First-principles data

- V3O4 (Fd-3m), +1.2% biaxial strain in the (001) plane: DFT-PBEsol (remark: doubtful: the cells may be in different spin or electronic states, so their differences needn't come from the stated change) d_min(V–first shell) 1.923 angstrom
- monoclinic VTiO4 (P21/m, monoclinic): DFT-PBE d_min(V–first shell) 1.706 angstrom, maximum distance from V to its first-shell neighbors 1.936 angstrom
- monoclinic WVSi4 (C2/m, monoclinic): DFT-PBE d_min(V–first shell) 2.571 angstrom, maximum distance from V to its first-shell neighbors 2.619 angstrom
- monoclinic VTaO5 (Pm, monoclinic): DFT-PBE d_min(V–first shell) 1.655 angstrom, maximum distance from V to its first-shell neighbors 1.655 angstrom